At the r2SCAN+rVV10 level, Mo_3/α-Al₂O₃(0001) (fluorinated surface, 15.3 bridging F nm⁻²) (energetically preferred flat adsorption geometry) (remark: the flat form isn't level) shows a shortest Mo-Mo internuclear distance in the cluster of 2.11 Å, a distance to the nearest surface F atom of 2.60 Å, a net atomic charge summed over the cluster, Bader method of 0.10 e, a net Hirshfeld spin moment of the cluster of 2.0 μB and an adhesion energy relative to the free cluster frozen in its supported geometry (positive = bound) of 0.43 eV.